DFT results

We ran LC-ωPBE-D3(BJ)/SMD//B3LYP-D4 on the aqueous cleavage of the Si-Si bond of SiHF-Si on an edge of a ten-atom cage cut from silicon and capped with H, as on a (100) face (a cluster model of silicon) by F⁻ (3 further explicit waters, etchant at 1 mol/L, associative path) (remark: this method missed its lab check) and found that its relative Gibbs energy of the post-reaction complex (25 °C, separated reactants as zero) is -56.9 kJ mol⁻¹.

We ran r2SCAN-D4/SMD//B3LYP-D4 on the reaction of the GaN model cluster Ga(OH)2(H2O)-NHGa(OH)2(H2O) with HF2⁻ and NH4⁺ in water that breaks the Ga–N bond (pathway with the new ligand coordinating to the metal first, 3 additional explicit waters, preformed etchant complex at 1 mol/L) (remark: this method missed its lab check; includes the metal's uptake of water; the metal may hold too few waters; forms with a further bridge, which can be much lower, were left out) and found that its relative Gibbs energy of the post-reaction complex (25 °C, separated reactants as zero) is -45.4 kJ mol⁻¹.